Calculations on thallium gallium ditelluride [I4/mcm, #140] with r²SCAN+rVV10 yield a rms displacement along one axis at 0 K (Tl) of 0.051 Å, a rms displacement along one axis at 0 K (Ga) of 0.047 Å and a rms displacement along one axis at 0 K (Te) of 0.042 Å.